First-principles data

Rb2Hf3OF12 [R-3m]
functional: r2SCAN meta-GGA
bandgap pressure coefficient α_P: 42.4 meV/GPa
calculated dE_g/d ln V: -2.51 eV
calculated logarithmic volume derivative of the minimum direct bandgap: -2.57 eV
K: 59.2 GPa

CeCdBr6 [C2/m]
functional: r2SCAN+rVV10
formation energy relative to the convex hull: 49 meV atom⁻¹
cohesive energy per atom: 3.26 eV per atom
D_calc: 4.70 g/cc

Ba2RhOF6 [Cc]
functional: r2SCAN meta-GGA
maximum spin moment within an atomic sphere: 0.23 Bohr magnetons
mean spin splitting ⟨ΔE_s⟩ of the filled bands (topmost 1 eV): 0.009 eV
average spin splitting within 1 eV above the conduction band minimum: 0.012 eV
energy of the lowest competing magnetic order relative to the lowest altermagnetic order: -0.1 meV per magnetic atom

Zn2(BO3)Cl [R-3c]
functional: r2SCAN meta-GGA
energy spacing of the two uppermost valence bands: 0.00 eV

SrLaBi2S6 [P21/c]
functional: r2SCAN+rVV10
energy spacing of the two uppermost valence bands: 0.00 eV

Rb4NaNp3S8 [R-3m]
functional: r2SCAN+rVV10
band center ε_3p − E_F of occupied S states: -2.67 eV

MgZn3Sb3 [R-3]
functional: r2SCAN meta-GGA
volume-normalized absorption cross section of a small nanosphere in water (400–700 nm): 8.0 μm²/μm³
volume-normalized absorption cross section of a small nanosphere in water (700–1350 nm): 7.6 μm²/μm³

Ca2Pt4ZnGa3 [P-4m2]
functional: r2SCAN meta-GGA
first-neighbor distance r(Pt–Ga): 2.48 Å
first-neighbor distance r(Pt–Zn): 2.56 Å
first-neighbor distance r(Ca–Pt): 3.14 Å

TiMnIr2 [P4/mmm]
functional: r2SCAN meta-GGA
3d-projected electron count per Ti site in the occupied bands: 2.8
band center ε_3d − E_F of occupied Ti states: -3.01 eV
3d-projected electron count per Mn site in the occupied bands: 5.5
band center ε_3d − E_F of occupied Mn states: -3.10 eV
5d-projected electron count per Ir site in the occupied bands: 8.0
band center ε_5d − E_F of occupied Ir states: -3.34 eV

rock-salt PbPo
functional: r2SCAN+rVV10
average Bader charge of Pb: 0.62 e
average Bader charge of Po: -0.62 e

Sr2PtAu3Sn4 [P-4m2]
functional: r2SCAN meta-GGA
average Bader charge of Sr: 1.46 e
average Bader charge of Pt: -1.12 e
average Bader charge of Au: -1.06 e
average Bader charge of Sn: 0.35 e

Cs3YAc2O6 [C2/m]
functional: r2SCAN+SOC
r²SCAN energy gap with spin-orbit interaction: 2.71 eV

Ir2TaGa [I4/mmm]
functional: r2SCAN meta-GGA
density of states at the Fermi level with spin-orbit coupling: 0.13 per eV per atom

beta-ZnCl2 [P21/c]
functional: r2SCAN+rVV10
formation energy relative to the convex hull: 0.0 meV atom⁻¹
cohesive energy per atom: 2.86 eV per atom
D_calc: 3.16 g/cc
experiment: density = 2.98 g/cm³ (γ, calculated from lattice parameters); ZnCl2 (phase not stated): cohesive energy = 188.6 kcal/mol (experimental atomization energy per formula unit)

T′-phase Nd2CuO4
functional: r2SCAN meta-GGA
K/G: 2.20
longitudinal sound velocity: 5.78 km/s
S-wave velocity V_S: 3.07 km/s
mean acoustic wave velocity: 3.43 km/s
Debye temperature (Θ_D): 428 K
κ_L,min: 1.2 W/mK

EuBr2 [P4/n]
functional: r2SCAN+rVV10
elastic tensor component C11: 60.1 GPa
elastic tensor component C12: 23.1 GPa
elastic tensor component C13: 17.2 GPa
elastic tensor component C33: 40.8 GPa
elastic tensor component C44: 14.5 GPa
elastic tensor component C66: 16.6 GPa

K2O2 [Immm]
functional: HSE06 hybrid DFT
calculated E_gap: 3.91 eV

SrTl3 [Pm-3m]
functional: r2SCAN meta-GGA
6s-projected electron count per Tl site in the occupied bands: 1.6
band center ε_6s − E_F of occupied Tl states: -6.14 eV
6p-projected electron count per Tl site in the occupied bands: 1.9
band center ε_6p − E_F of occupied Tl states: -2.14 eV

K4CdPu3O12 [Im-3m]
functional: r2SCAN meta-GGA
hole effective density of states (Nv) at 300 K: 3.3e+19 cm⁻³
splitting between the top valence band and the next same-spin band: 0.26 eV
E_VBM − E_VBM(opposite spin): 1.13 eV

Ag3MoO3F3 [R3]
functional: r2SCAN meta-GGA
electron density-of-states effective mass: 2.6 m_0
effective DOS N_c (T = 300 K): 1e+20 cm⁻³
energy offset of the second conduction band from the first: 0.67 eV
m_h*: 3.8 m_0
density of states effective mass of holes: 12 m_0
hole effective density of states (Nv) at 300 K: 1.1e+21 cm⁻³

SrCa2BN3 [P4/mmm]
functional: HSE06 hybrid DFT
calculated E_g^dir: 0.92 eV
calculated SOC-corrected band gap: 0.88 eV

A15 Nb3Bi
functional: r2SCAN meta-GGA
elastic tensor component C11: 304 GPa
elastic tensor component C12: 100 GPa
elastic tensor component C44: 54.1 GPa

TaNb2Zn [P4/mmm]
functional: r2SCAN meta-GGA
color coordinate L*: 81
CIE 1976 a* coordinate: 0.00
yellowness (b*): 3
CIE 1976 a,b chroma: 3

BaAl4Te7 [Pc]
functional: r2SCAN+rVV10
formation energy relative to the convex hull: 28 meV atom⁻¹
cohesive energy per atom: 3.70 eV per atom
D_calc: 4.69 g/cc
ΔE_f with SOC: -0.800 eV per atom

Ti4C3Sb [P63/mmc]
functional: r2SCAN meta-GGA
first-neighbor distance r(Ti–C): 2.10 Å
first-neighbor distance r(Ti–Sb): 2.89 Å

Pd3CuBe2 [P4/mmm]
functional: r2SCAN meta-GGA
bare conduction-electron plasma energy E_p: 6.37 eV
lowest principal unscreened plasma frequency: 6.27 eV
position of the lowest plasmon resonance: 14.45 eV
quasi-static Q_LSPR (−ε_1/ε_2) at 633 nm: 0.52
percentage of solar radiation absorbed by an opaque slab: 35 %
luminous transmittance of a 10 nm thick film: 28 %

C14H6S4 [C2/c]
functional: r2SCAN+rVV10
average Bader volume per C atom: 10.4 Å³
average Bader volume per H atom: 6.8 Å³
average Bader volume per S atom: 25.9 Å³

NiRhP [P4/nmm]
functional: r2SCAN meta-GGA
plasma frequency ω_p: 3.20 eV
root mean square (RMS) electron velocity on the Fermi surface: 6.29 ×10⁵ m/s
λ × ρ_0: 31.4 ×10⁻¹⁶ Ω m²
minimum plasma frequency: 3.06 eV
ω_p,max: 3.27 eV
ρ_0λ along the best axis: 29.9 ×10⁻¹⁶ Ω m²

NbAu3Zn2 [P4/mmm]
functional: r2SCAN meta-GGA
interband ε_2 at 3 eV: 15
interband ε_2 at 5 eV: 5.7

SrPtCuAs2 [P4/nmm]
functional: r2SCAN meta-GGA
interband ε_2 at 3 eV: 8.3
interband ε_2 at 5 eV: 7.3

Ba3NdRu2O9 [P63/m]
functional: r2SCAN shifted to the HSE06 gap
n_o(589 nm): 2.22
n (E ∥ c, λ = 589 nm): 2.73

Sc2HfCo2 [Cmmm]
functional: r2SCAN meta-GGA
resistivity × MFP, worst axis: 83.2 ×10⁻¹⁶ Ω m²